Calculated properties

TiNb2Cu (space group P4mm, no. 99)
functional: r2SCAN
lattice parameter a: 3.289 Å
length of lattice vector c: 5.979 Å

HfPt2 (space group I4/mmm, no. 139)
functional: r2SCAN
lattice parameter a: 3.439 Å
length of lattice vector c: 8.709 Å
density ρ: 18.34 g/cc
average nearest-neighbor distance: 2.789 Å
minimum atomic pair distance r_min: 2.782 Å

In4N3P (space group Pm, no. 6), S incorporated on the P sublattice, site fraction 1/4
functional: r2SCAN
lattice parameter a: 6.036 Å
lattice parameter b: 3.675 Å
length of lattice vector c: 6.442 Å
average distance from the dopant site to its 4 nearest neighbors: 2.529 Å
volume change per atom: 0.383 %

In6N4PAs (space group P3m1), O substituting for N (site 3 of 4), 1 in 12
functional: r2SCAN
lattice parameter a: 3.775 Å
length of lattice vector c: 18.54 Å
average distance from the dopant site to its 4 nearest neighbors: 2.310 Å
volume change per atom: 0.418 %

Ta4Ir (space group I4/m), Co substituting for Ir, 1 in 5
functional: r2SCAN
lattice parameter a: 7.174 Å
length of lattice vector c: 3.311 Å
average distance from the dopant site to its 8 nearest neighbors: 2.769 Å
volume change per atom: -0.703 %

Bi2Te3-type In2Te3 (space group R-3m, no. 166), P incorporated on the In sublattice, site fraction 1/14
functional: r2SCAN+rVV10
lattice parameter a: 4.245 Å
length of lattice vector c: 30.70 Å
average distance from the dopant site to its 6 nearest neighbors: 3.044 Å
volume change per atom: 3.597 %

IrSn2 (space group Fm-3m, no. 225), Na incorporated on the Ir sublattice, site fraction 1/8
functional: r2SCAN
lattice parameter a: 6.442 Å
average distance from the dopant site to its 8 nearest neighbors: 2.956 Å
volume change per atom: 3.522 %

Ba2UMnO6 (space group Fm-3m, no. 225)
functional: PBEsol
lattice parameter a: 8.359 Å
density ρ: 7.546 g/cc
average nearest-neighbor distance: 2.261 Å
average distance between O and its 2 nearest neighbours: 2.090 Å
measured: a = 8.52 Å ((NH4)3FeF6 type)

Mo4GaSe8 (space group I-4m2, no. 119), S incorporated on the Se sublattice (3-fold site), site fraction 1/16
functional: r2SCAN
remark: doubtful: the cells may differ in a second way, such as a distortion that only some of them made, so their differences needn't come from the stated change
lattice parameter a: 7.236 Å
length of lattice vector c: 10.23 Å
volume change per atom: -0.324 %

rutile VO2 (space group P42/mnm), P substituting for O, 1 in 16
functional: r2SCAN
lattice parameter a: 4.850 Å
length of lattice vector c: 2.863 Å
average distance from the dopant site to its 3 nearest neighbors: 2.336 Å
volume change per atom: 13.80 %

La2GeI2 (space group R-3m, no. 166), Te incorporated on the I sublattice, dopant: Te, 12.5%
functional: rev-vdW-DF2
lattice parameter a: 4.441 Å
length of lattice vector c: 32.41 Å
average distance from the dopant site to its 3 nearest neighbors: 3.133 Å
volume change per atom: -0.474 %

X1-Lu2SiO5, Co incorporated on the Si sublattice, site fraction 1/4
functional: r2SCAN
lattice parameter a: 9.113 Å
lattice parameter b: 6.646 Å
length of lattice vector c: 6.646 Å
average distance from the dopant site to its 4 nearest neighbors: 1.787 Å
volume change per atom: 1.902 %

CuCoCl3I (space group P1, no. 1)
functional: PBEsol
remark: doubtful
lattice parameter a: 5.578 Å
lattice parameter b: 5.795 Å

CaPd2In7 (space group I4/mmm)
functional: r2SCAN
lattice parameter a: 4.635 Å
length of lattice vector c: 21.58 Å
density ρ: 7.570 g/cc
average nearest-neighbor distance: 2.865 Å
minimum atomic pair distance r_min: 2.742 Å

CdHg3ZnTe5 (space group C2, no. 5), Ga incorporated on the Hg sublattice (site 2 of 3), site fraction 1/9
functional: r2SCAN
lattice parameter a: 6.454 Å
lattice parameter b: 32.56 Å
length of lattice vector c: 4.557 Å
average distance from the dopant site to its 4 nearest neighbors: 2.725 Å
volume change per atom: -0.077 %

Bi2Sb4S2Te7 (space group P3m1, no. 156), Se incorporated on the Te sublattice (site 5 of 7), site fraction 1/21
functional: r2SCAN+D3(BJ)
remark: doubtful: the cells may differ in a second way, such as a distortion that only some of them made, so their differences needn't come from the stated change
lattice parameter a: 4.241 Å
length of lattice vector c: 30.48 Å
average distance from the dopant site to its 6 nearest neighbors: 3.114 Å
volume change per atom: 0.758 %

stannite-type Cu2ZnGeS4, Nb incorporated on the Ge sublattice, site fraction 1/5
functional: HSE06
lattice parameter a: 5.341 Å
length of lattice vector c: 10.70 Å
average distance from the dopant site to its 4 nearest neighbors: 2.345 Å
volume change per atom: 0.928 %

CoAu2Cu3Sn6 (space group P3m1, no. 156), Ni incorporated on the Cu sublattice (next to 1 Co, 1 Cu and 6 Sn), site fraction 1/9
functional: r2SCAN
lattice parameter a: 4.131 Å
length of lattice vector c: 15.75 Å
average distance from the dopant site to its 8 nearest neighbors: 2.614 Å
volume change per atom: -0.441 %

Sr4GeTeI2 (space group P2/m, no. 10), P incorporated on the Ge sublattice, site fraction 1/4
functional: r2SCAN
lattice parameter a: 8.255 Å
lattice parameter b: 4.701 Å
length of lattice vector c: 8.301 Å
average distance from the dopant site to its 6 nearest neighbors: 3.066 Å
volume change per atom: -2.245 %

Zn8S3Se4Te (space group Pm, no. 6)
functional: r2SCAN
lattice parameter a: 6.868 Å
lattice parameter b: 3.972 Å
length of lattice vector c: 13.04 Å

Mg2YPt9 (space group P4/mmm), Cd substituting for Mg, 1 in 4
functional: r2SCAN
lattice parameter a: 4.012 Å
length of lattice vector c: 11.93 Å
average distance from the dopant site to its 12 nearest neighbors: 2.824 Å
volume change per atom: 0.989 %

ZrW13B14 (space group C2, no. 5)
functional: r2SCAN
lattice parameter a: 11.39 Å
lattice parameter b: 8.507 Å
length of lattice vector c: 7.086 Å

Be2Cd3SSe4 (space group Imm2, no. 44)
functional: HSE06
lattice parameter a: 3.970 Å
lattice parameter b: 20.44 Å
length of lattice vector c: 5.653 Å
density ρ: 5.091 g/cc
average nearest-neighbor distance: 2.346 Å
average distance between Cd and its 4 nearest neighbours: 2.598 Å

NiF2 (space group Cmmm, no. 65), Al incorporated on the Ni sublattice, site fraction 1/8
functional: r2SCAN
lattice parameter a: 6.607 Å
lattice parameter b: 6.527 Å
length of lattice vector c: 3.064 Å
average distance from the dopant site to its 6 nearest neighbors: 1.824 Å
volume change per atom: 0.017 %